Computed values

[PBEsol on HSE06 geometries] hexagonal boron nitride, V_N–C_B pair, at the measured lattice, charge +1, spin 1/2, about C2v symmetry, nucleus: B with 2 N at 1.42 to 1.47 Å, 2.66 Å from the atom with the most spin, mean of 2 alike: isotropic ¹¹B hyperfine coupling a = 115 MHz, axial ¹¹B hyperfine coupling b (A∥ = a + 2b) = 8.47 MHz, quadrupole coupling eQVzz/h of ¹¹B = 3.23 MHz, net spin on the atom (in its Voronoi cell) = 0.142 electrons